Calculated properties

rev-vdW-DF2//r²SCAN+rVV10 gives dichlorobis(cyclopentadienyl)hafnium adsorbed on a-SiO2 (4.1 OH/nm²) (cell footprint 1.45 nm²) (remark: not checked against measurements; one patch of a glass that a learned potential made; the reference surface relaxed to a lower form; the slab has a lower form) a molecular ΔE_ads (negative for binding) of -1.22 eV. HSE06 gives F_O in a-InGaZnO4 (mean over 6 sites with 1 In + 1 Ga + 1 Zn around the replaced O) (remark: a learned potential made the glass; not checked against measurements) a reaction energy Er for occupying the vacant O site from ½F2 (charge state going from 0 to +1, electron chemical potential at the CBM, negative if downhill) of -4.60 eV and a reaction energy Er for occupying the vacant O site from ½F2 (charge state going from +2 to +1, electron chemical potential at the CBM, negative if downhill) of -4.58 eV.